DFT results

CuCl(110) facet, top Cu atom (originally bonded to 3 Cl) carrying 2 NH3, surface unit cell of 1.60 nm² by r2SCAN+rVV10 (remark: a state is an ion pair, not a neutral adsorbed molecule; the whole slab distorted, so it may not be the real surface) -> Bader charge of the Cu atom 0.57 e, total Bader charge of the ligands 0.29 e, outward displacement of the Cu atom 1.88 Å, number of the Cu atom's remaining bonds to the surface 0